| crystal | space group | functional | result | experimental value |
|---|---|---|---|---|
| LaTa2O5N | Pc | r2SCAN meta-GGA | average Bader volume of La 18.1 Å3; average Bader volume of Ta 9.4 Å3; average Bader volume of O 13.2 Å3; average Bader volume of N 15.1 Å3 | - |
| SrCu2Sn | R-3m, no. 166 | r2SCAN meta-GGA | product of resistivity and electron mean free path along the least favourable axis 38.7 ×10⁻¹⁶ Ω m² | - |
| Fe4NiGe2 | R-3m | r2SCAN meta-GGA | dNN(Fe–Ge) 2.44 Å; distance between nearest iron atoms 2.46 Å; dNN(Fe–Ni) 2.51 Å | - |
| Hf4NiGe4 | C2/m, no. 12 | r2SCAN meta-GGA | product of resistivity and electron mean free path along the least favourable axis 24.2 ×10⁻¹⁶ Ω m² | - |
| paracostibite (cobalt antimony sulfide) | - | GW (G₀W₀@r2SCAN) | calculated electronic band gap 0.87 eV | band gap = 0.69 eV (undoped, from high-temperature resistivity, Arrhenius fit of resistivity) |
| Li4Ag4Au | I4/mmm, no. 139 | r2SCAN meta-GGA | Ag 4d orbital occupancy per atom 9.9; occupied Ag 4d band center relative to the Fermi level -4.93 eV; Au 5d orbital occupancy per atom 9.8; occupied Au 5d band center relative to the Fermi level -4.57 eV | - |
| SrPtAs2 | Cmcm, no. 63 | r2SCAN meta-GGA | Sr 4d partial density of states at the Fermi level per eV per Sr atom 0.14; Pt 5d partial density of states at the Fermi level per eV per Pt atom 0.24; As 4s partial density of states at the Fermi level per eV per As atom 0.036; As 4p partial density of states at the Fermi level per eV per As atom 0.31 | - |
| Na2ZnPd2O6 | C2/m | r2SCAN meta-GGA | enthalpy of formation -1.15 eV per atom | - |
| CsRb2Ag3Sb2 | R-3m, no. 166 | r2SCAN+rVV10 | Sb 5s orbital occupancy per atom 1.7; occupied Sb 5s band center relative to the valence band maximum -8.20 eV; Sb 5p orbital occupancy per atom 4.4; occupied Sb 5p band center relative to the valence band maximum -1.08 eV | - |
| BiCo3O8 | P2_1, no. 4 | r2SCAN+U shifted to the HSE06 gap | RI at 589 nm (vibration direction 34° from a) 3.04; refractive index at 589 nm at 34° to the c axis 3.13; index of refraction for b-polarized light (589 nm) 3.15 | - |
| Mn3CrS6 | R-3, no. 148 | r2SCAN meta-GGA | calculated electronic band gap 0.00 eV | - |
| Ta4Nb2In3C3 | C2/c | r2SCAN meta-GGA | average volume per atom 15.6 Å³/atom | - |